Calculated properties

When V2Pd3 (space group #139) is calculated with r2SCAN meta-GGA, the stiffness matrix element C11 is 286 GPa, the stiffness matrix element C12 is 45.1 GPa, the stiffness matrix element C13 is 127 GPa, the stiffness matrix element C33 is 252 GPa, the stiffness matrix element C44 is 95.7 GPa and the stiffness matrix element C66 is 27.5 GPa.
We ran r2SCAN meta-GGA on K2Na2Nd4Nb2O13 (space group #15) (remark: 4f levels left out) and found that its formation energy relative to the convex hull is 0.0 meV/atom and its ρ is 5.13 g/cc.
When Zr2O(PO4)2 (space group Cmce) is calculated with r2SCAN meta-GGA, the mean Bader charge on zirconium atoms is 2.78 e, the mean Bader charge on phosphorus atoms is 3.91 e and the mean Bader charge on oxygen atoms is -1.49 e.
When Cs3Ag3Ta2S8 (space group #5) is calculated with r2SCAN+rVV10, the formation energy relative to the convex hull is 0.0 meV/atom, the E_coh is 4.41 eV/atom, the ρ is 4.72 g/cc and the SOC-corrected formation energy is -1.086 eV/atom.
We ran r2SCAN meta-GGA on Pd2SnTe (space group P21/c) and found that its Pd 4d partial density of states at the Fermi level per eV per Pd atom is 0.22, its Sn 5s partial density of states at the Fermi level per eV per Sn atom is 0.12, its Sn 5p partial density of states at the Fermi level per eV per Sn atom is 0.28, its Te 5s partial density of states at the Fermi level per eV per Te atom is 0.033 and its Te 5p partial density of states at the Fermi level per eV per Te atom is 0.36.
We ran r2SCAN meta-GGA on TlCu6O8Br (space group #225) and found that its position of the reflectivity dip is 650 nm and its reflectivity at the bottom of the spectral dip is 27 %.
When Ag2CuPt2O6 (space group #12) is calculated with r2SCAN meta-GGA, the calculated min. direct gap is 0.76 eV and the calculated fundamental gap including spin–orbit effects is 0.67 eV.
We ran r2SCAN meta-GGA on Rb2ReO2F4 (space group #36) and found that its shortest Re–O distance is 1.73 Å, its shortest Re–F distance is 1.92 Å and its shortest Rb–F distance is 2.82 Å.